Simulation summary

Calculations on P42/nmc tetragonal Hf0.5Zr0.5O2, Ga on 6.25% of cation sites, compensating O vacancies on 1.56% of O sites (clamped to the polar phase's (001) plane at -2% biaxial strain, in its own lowest orientation, one quasi-random Hf15Zr15Ga2O63 cell) with HSE06 on r2SCAN+rVV10 geometries (remark: not checked against measurements; the tetragonal cell is distorted, and is tetragonal only on average) yield a calculated bandgap (counting any defect levels) of 5.74 eV.